Computed values

Task: estimate the r2SCAN+U result for the (11-1) face of PdWO4 (palladium tungsten oxide) (P-1, no. 2) (on: cation).
Answer: adsorption energy of H2O on a metal or metalloid ion -0.99 eV, adsorption energy of NH3 on a metal or metalloid ion -1.31 eV and adsorption energy of H2O on a metal or metalloid ion less that of NH3 0.33 eV

Q: What does r2SCAN give for the (133) surface of Ce3PtZrO9 (Fmmm) (remark: with the H2O split)?
A: The adsorption energy of H2O on a metal or metalloid ion is -1.71 eV and the adsorption energy of H2O on a metal or metalloid ion less that of NH3 is 0.61 eV.

Task: estimate the r2SCAN result for the (100) face of GaV3O9 (gallium vanadium oxide) (C2/c, no. 15) (remark: with the H2O split).
Answer: adsorption energy of H2O on a metal or metalloid ion -1.43 eV and adsorption energy of H2O on a metal or metalloid ion less that of NH3 0.41 eV

Task: estimate the r2SCAN+U result for the (01-12) face of VMoO3 (vanadium molybdenum oxide) (R-3, no. 148) (on: cation).
Answer: adsorption energy of H2O on a metal or metalloid ion -1.38 eV, adsorption energy of NH3 on a metal or metalloid ion -1.56 eV and adsorption energy of H2O on a metal or metalloid ion less that of NH3 0.17 eV

Task: estimate the r2SCAN result for the (0001) face of tungstia (WO3) (P-3, no. 147) (on: cation).
Answer: adsorption energy of H2O on a metal or metalloid ion -0.96 eV, adsorption energy of NH3 on a metal or metalloid ion -1.26 eV and adsorption energy of H2O on a metal or metalloid ion less that of NH3 0.31 eV

Q: What does r2SCAN+U give for the (010) face of Ti2W3O13 (titanium tungsten oxide) (C2221, no. 20) (on: cation)?
A: The adsorption energy of H2O on a metal or metalloid ion is -1.04 eV, the adsorption energy of NH3 on a metal or metalloid ion is -1.38 eV and the adsorption energy of H2O on a metal or metalloid ion less that of NH3 is 0.34 eV.

Q: What does r2SCAN+U give for the (010) surface of TiO2-II (Pbcn) (on: cation)?
A: The adsorption energy of H2O on a metal or metalloid ion is -1.15 eV, the adsorption energy of NH3 on a metal or metalloid ion is -1.21 eV and the adsorption energy of H2O on a metal or metalloid ion less that of NH3 is 0.06 eV.

Q: What does r2SCAN+U give for the (001) face of Ca4NiCo3Si8O24 (P1, no. 1)?
A: The adsorption energy of H2O on a metal or metalloid ion is -1.39 eV, the adsorption energy of CO on a metal or metalloid ion is -0.57 eV and the adsorption energy of CO on a metal or metalloid ion less that of H2O is 0.82 eV.

Task: estimate the r2SCAN+U result for the (101) face of cubic spinel nickel rhodite (on: cation) (remark: with the H2O split).
Answer: adsorption energy of H2O on a metal or metalloid ion -1.50 eV and adsorption energy of H2O on a metal or metalloid ion less that of NH3 0.07 eV

Task: estimate the r2SCAN+U result for the (1-10) face of Sr16Mn8O29 (strontium manganese oxide) (P1, no. 1).
Answer: adsorption energy of H2O on a metal or metalloid ion -1.41 eV, adsorption energy of CO on a metal or metalloid ion -0.31 eV and adsorption energy of CO on a metal or metalloid ion less that of H2O 1.10 eV

Q: What does r2SCAN give for the (100) face of ScSb5O14 (P21, no. 4) (on: cation)?
A: The adsorption energy of H2O on a metal or metalloid ion is -1.07 eV, the adsorption energy of NH3 on a metal or metalloid ion is -1.43 eV and the adsorption energy of H2O on a metal or metalloid ion less that of NH3 is 0.36 eV.

Q: What does r2SCAN+U give for the (10-1) surface of Ti2O3 (C2/c) (on: cation)?
A: The adsorption energy of H2O on a metal or metalloid ion is -1.10 eV, the adsorption energy of NH3 on a metal or metalloid ion is -1.19 eV and the adsorption energy of H2O on a metal or metalloid ion less that of NH3 is 0.09 eV.

Task: estimate the r2SCAN result for the (01-12) face of gallium orthovanadate (GaVO4) (P3121, no. 152) (on: cation).
Answer: adsorption energy of H2O on a metal or metalloid ion -1.01 eV, adsorption energy of NH3 on a metal or metalloid ion -1.66 eV and adsorption energy of H2O on a metal or metalloid ion less that of NH3 0.66 eV

Task: estimate the r2SCAN result for the (100) face of Ga12O17 (gallium oxide) (P-1, no. 2) (remark: with the H2O split).
Answer: adsorption energy of H2O on a metal or metalloid ion -1.12 eV and adsorption energy of H2O on a metal or metalloid ion less that of NH3 0.13 eV

Q: What does r2SCAN+U give for the (110) face of V5O12 (vanadium oxide) (P-1, no. 2) (on: cation)?
A: The adsorption energy of H2O on a metal or metalloid ion is -1.01 eV, the adsorption energy of NH3 on a metal or metalloid ion is -1.46 eV and the adsorption energy of H2O on a metal or metalloid ion less that of NH3 is 0.45 eV.

Q: What does r2SCAN+U give for the (001) surface of Mn2AuInTe2O12 (P-1) (on: cation)?
A: The adsorption energy of H2O on a metal or metalloid ion is -1.31 eV, the adsorption energy of NH3 on a metal or metalloid ion is -2.04 eV and the adsorption energy of H2O on a metal or metalloid ion less that of NH3 is 0.73 eV.